1. InGaZnO$_{4}$ (amorphous, quench rate = 270 K/ps), O atom (bonded to 1 In and 2 Ga; 2.93 Å from the defect) at an O vacancy holding two H (charge 0; as two H on metals; the missing O was bonded to 3 Zn; nearest metals Zn at 1.6 Å, Zn at 2.1 Å, Zn at 2.3 Å, Zn at 3.1 Å and In at 3.7 Å): r²SCAN (remark: such values missed their lab check; a learned potential made the glass) quadrupole coupling C_Q of ¹⁷O 4.67 MHz, field-gradient asymmetry η 0.52